First-principles data

## MnIn2TiO6 (space group R3, rhombohedral)
r²SCAN+U results
mean Bader charge (Mn): 1.54 e
mean Bader charge (In): 1.97 e
mean Bader charge (Ti): 2.37 e
mean Bader charge (O): -1.31 e

## Sc6PtAu5 (space group Immm, orthorhombic)
DFT (r2SCAN) results
reflectance (450 nm): 24 %
reflectance (550 nm): 32 %
reflectance (633 nm): 53 %
reflectance (650 nm): 56 %

## Mg3FeSi2O8 (space group P21/c)
r²SCAN+U results
elastic constant (C44): 65.2 GPa
elastic constant (C55): 68.4 GPa
elastic constant (C66): 79.4 GPa
elastic constant (C15): 0.9 GPa
elastic constant (C25): -2.5 GPa
elastic constant (C35): -3.4 GPa

## PdAuZn6 (space group C2/m, monoclinic)
DFT (r2SCAN) results
nearest neighbours (Pd–Zn): 2.60 Å
nearest neighbours (Zn–Zn): 2.61 Å
nearest neighbours (Au–Zn): 2.62 Å

## Sr2MnNpO6 (space group P2_1/c, monoclinic)
r²SCAN+U results
electron density of states mass: 5.7 m_e
effective density of conduction states at 300 K: 3.4e+20 per cm³
distance to the next conduction band of its spin: 0.00 eV
distance to the conduction bottom of the other spin: 0.20 eV
hole mass: 2.0 m_e
hole density of states mass: 1.6 m_e

## LaMn3Ge2 (space group P63/mmc)
DFT (r2SCAN) results
site moments (La): -0.08 μB
site moments (Ge): -0.08 μB

## LaIn2Sn2 (space group Cmcm, orthorhombic)
DFT (r2SCAN) results
interband ε2 (3 eV): 13
interband ε2 (5 eV): 4.7

## Fe2Ni3Ir2 (space group C2/m)
DFT (r2SCAN) results
mean Bader charge (Fe): 0.63 e
mean Bader charge (Ni): -0.01 e
mean Bader charge (Ir): -0.61 e

## Ba2FeRhO6 (space group Fm-3m, cubic)
r²SCAN+U results
formation energy: -2.09 eV per atom

## FrTaCl6 (space group C2/c)
r²SCAN+rVV10 results
mean Bader charge (Fr): 0.91 e
mean Bader charge (Ta): 2.62 e
mean Bader charge (Cl): -0.59 e

## Hf2MoSb (space group P4/mmm, tetragonal)
DFT (r2SCAN) results
states at the Fermi level per eV per atom of its element (Hf 5d): 0.54
states at the Fermi level per eV per atom of its element (Mo 4d): 0.64
states at the Fermi level per eV per atom of its element (Sb 5s): 0.030
states at the Fermi level per eV per atom of its element (Sb 5p): 0.23

## Li2Ge3Br8 (space group C2/m, monoclinic)
r²SCAN+rVV10 results
formation energy: -0.90 eV per atom

## YBe2B4O8(BO3) (space group Pna2_1, orthorhombic)
DFT (r2SCAN) results
energy above hull: 0.0 meV/atom
cohesive energy: 6.78 eV/atom
density: 3.03 g/cm³

## CsCuO (space group Cmcm, orthorhombic)
r²SCAN+SOC results
valence spin splitting: 0.00 meV
valence spin splitting coefficient α: 0.00 eV Å
conduction spin splitting: 0.00 meV
conduction spin splitting coefficient α: 0.00 eV Å

## C3H9NO3S (space group P2_12_12_1, orthorhombic)
r²SCAN+SOC results
valence spin splitting: 0.00 meV
conduction spin splitting: 0.00 meV

## Sm2Cu2In (space group P4/mbm, tetragonal)
DFT (r2SCAN) results
interband ε2 (0.5 eV): 63
interband ε2 (0.75 eV): 41
interband ε2 (1 eV): 35
interband ε2 (1.25 eV): 26
interband ε2 (1.5 eV): 18
interband ε2 (2 eV): 14

## Ag2CuCl2F (space group Cmc21)
r²SCAN+rVV10 shifted to the HSE06 gap results
computed onset above band gap: 0.44 eV
onset of direct absorption at 10 per μm: 2.88 eV
direct absorption at 589 nm: 0.018 per μm
efficiency of an ideal solar cell 0.5 μm thick by direct absorption: 12.1 %

## silver(I) fluoride (AgF) (space group Pmmn, orthorhombic)
DFT (r2SCAN) results
reflectance (450 nm): 14 %
reflectance (550 nm): 15 %
reflectance (633 nm): 16 %
reflectance (650 nm): 16 %

## NiMn2Te4 (space group Fd-3m, cubic)
DFT (r2SCAN) results
sizes of spin moments (with spin-orbit coupling, Ni): 0.83 μB
sizes of spin moments (with spin-orbit coupling, Mn): 3.92 μB
net spin moment (with spin-orbit coupling): 6.30 μB per formula unit

## C11H16ClNO3 (space group P-1, triclinic)
r²SCAN+rVV10 results
mean Bader basin volume (C): 9.5 Å³
mean Bader basin volume (H): 4.7 Å³
mean Bader basin volume (O): 18.5 Å³
mean Bader basin volume (N): 13.0 Å³
mean Bader basin volume (Cl): 33.5 Å³

## YbBi2O4Br (space group P4/mmm, tetragonal)
hybrid DFT (HSE06) results
computed band gap: 2.37 eV

## Mg4MnTa3N8 (space group R-3m, rhombohedral)
DFT (r2SCAN) results
permittivity at 633 nm (ε1): 5.7
permittivity at 633 nm (ε2): 2.1

## Rh5IrZn6 (space group Cmmm, orthorhombic)
DFT (r2SCAN) results
reflectance (450 nm): 49 %
reflectance (550 nm): 45 %
reflectance (633 nm): 45 %
reflectance (650 nm): 47 %

## CaHfNi10 (space group Pmmm, orthorhombic)
DFT (r2SCAN) results
plasma frequency: 3.93 eV
rms Fermi velocity: 3.19 ×10⁵ m/s
resistivity times mean free path: 11.6 ×10⁻¹⁶ Ω m²
lowest plasma frequency: 3.38 eV
highest plasma frequency: 4.41 eV
resistivity times mean free path along best axis: 9.00 ×10⁻¹⁶ Ω m²

## Ca4PtAg3 (space group P4/mmm, tetragonal)
DFT (r2SCAN) results
formation energy: -0.46 eV per atom

## NaNi(SO4)F·2H2O (space group P2_1/m, monoclinic)
r²SCAN+U results
electron effective mass: 50.00 electron masses

## Tb5V2O12 (space group P-1)
hybrid DFT (HSE06) results
remark: 4f levels left out
computed least direct gap: 1.73 eV

## ScMgSb (space group P4/nmm, tetragonal)
DFT (r2SCAN) results
field gradient Vzz (Sc): 0.83 ×10²¹ V/m²
field gradient's asymmetry (Sc): 0.00
quadrupole coupling size (Sc): 4.39 MHz
highest NQR line (Sc): 0.941 MHz
field gradient Vzz (Mg): -1.76 ×10²¹ V/m²
field gradient's asymmetry (Mg): 0.00

## CsLaP4O12 (space group P2_1, monoclinic)
DFT (r2SCAN) results
formation energy: -2.67 eV per atom

## CsKAu2 (space group Amm2, orthorhombic)
DFT (r2SCAN) results
hole mass (along c): 0.28 m_e
hole mass (along b): 0.52 m_e
hole mass (along a): 0.56 m_e

## Na2PuSnCl8 (space group P2/m)
r²SCAN+U results
computed band gap: 0.17 eV

## TiTaFe2Ir2Al2 (space group P-4m2, tetragonal)
DFT (r2SCAN) results
quadrupole coupling size (Ta): 57.7 MHz
highest NQR line (Ta): 12.2 MHz
field gradient Vzz (Fe): 1.23 ×10²¹ V/m²
field gradient's asymmetry (Fe): 0.25